{"formula": "Ca2ZnNAs (100)", "sg": "P21/m", "case": "19.0-Å-thick slab", "xc": "SOGGA", "IP [eV]": 2.26}
{"formula": "MgZn2Te3 (magnesium zinc telluride)", "sg": "Cmc21", "case": "(110) surface, 12.8-Å-thick slab", "xc": "r²SCAN", "IP [eV]": 5.72}
{"formula": "Rb2NiBr5 (rubidium nickel bromide)", "sg": "I4mm", "case": "(100) surface, 18.6-Å-thick slab", "xc": "HISS", "IP [eV]": 7.36}
{"formula": "Mg2HfO4 (magnesium hafnium oxide)", "sg": "C2/m", "case": "(100) surface, 10.6-Å-thick slab", "xc": "HISS+SOC", "IP [eV]": 8.05}
{"formula": "B4PAs2Sb (11-20)", "sg": "R3m", "case": "8.5-Å-thick slab", "xc": "GGA-PBEsol", "remark": "doubtful: the cell isn't fully relaxed", "IP [eV]": 5.05}
{"formula": "perite PbBiO2Cl (110)", "case": "20.4-Å-thick slab", "xc": "LDA", "IP [eV]": 5.58}
{"formula": "WMo2Se3Te3", "case": "neutral Se-on-Te antisite (next to 2 Mo and 1 W) in a sheet, 27-atom cell", "xc": "r²SCAN", "remark": "doubtful", "IP [eV]": 5.11}
{"formula": "beta-SrCN2 (11-20)", "case": "5.9-Å-thick slab", "xc": "HSE", "IP [eV]": 4.30}
{"formula": "B2PAs", "sg": "I-42d", "case": "(110) surface, 6.6 Å film", "xc": "HISS", "IP [eV]": 6.39}
{"formula": "CuVO3", "sg": "Cm", "case": "(010) surface, 11.0 Å film", "xc": "r²SCAN", "IP [eV]": 4.73}
{"formula": "YAgOSe (11-20)", "sg": "R-3m", "case": "5.9-Å-thick slab", "xc": "HSE", "remark": "doubtful: the cells may differ in a second way, such as a distortion that only some of them made, so their differences needn't come from the stated change", "IP [eV]": 5.34}
{"formula": "Hf2TiO6 (hafnium titanium oxide)", "sg": "P42/mnm", "case": "(001) surface, 18.7-Å-thick slab", "xc": "r²SCAN+D3(BJ)", "IP [eV]": 5.07}
{"formula": "CaAl2Se4", "case": "(100) film, about 7 Å thick (on the ordered crystal's own axes), with S for the outermost Se", "xc": "GGA-PBEsol", "IP [eV]": 6.36}
{"formula": "Cd4ZnS3Se2", "sg": "Cm", "case": "(010) surface, 4.1 Å film", "xc": "HSE", "IP [eV]": 6.50}
{"formula": "SiC", "case": "P atom occupying a Si lattice site (PSi) in a sheet, x_P = 2.78%", "xc": "WC", "IP [eV]": 3.13}
{"formula": "Ga2PAs", "case": "film, in (110) orientation,, roughly 10 angstroms thick", "xc": "r²SCAN", "IP [eV]": 5.04}
{"formula": "BeCd2SeTe2", "sg": "Imm2", "case": "(010) surface, 8.5 Å film", "xc": "HSEsol", "IP [eV]": 5.53}
{"formula": "K2Cd3SnP4 (potassium cadmium tin phosphide)", "sg": "Cm", "case": "(010) surface, 8.6-Å-thick slab", "xc": "BEEF-vdW", "IP [eV]": 4.44}
{"formula": "NbCuSe2 (niobium copper selenide)", "sg": "P63mc", "case": "(11-20) surface, 8.8-Å-thick slab", "xc": "HSE", "IP [eV]": 4.68}
{"formula": "Mg3BN3 (110)", "sg": "P4/mmm", "case": "6.5-Å-thick slab", "xc": "GGA-PBEsol", "IP [eV]": 3.92}
{"formula": "SrCaO2", "sg": "P4/mmm", "case": "(110) surface, 17.4 Å film", "xc": "r²SCAN", "IP [eV]": 3.78}
{"formula": "LuScO3 (lutetium scandium oxide)", "sg": "Pnma", "case": "(001) surface, 10.6-Å-thick slab", "xc": "HSE", "IP [eV]": 6.65}
{"formula": "Hf2ZrSe6 (hafnium zirconium selenide)", "case": "neutral Se monovacancy (VSe) (next to 3 Hf) in a sheet, simulation box of 27 atoms", "xc": "HSE", "IP [eV]": 4.77}
{"formula": "Na2ThP2", "sg": "P-3m1", "case": "(11-20) surface, 10.9 Å film", "xc": "HSEsol", "IP [eV]": 4.11}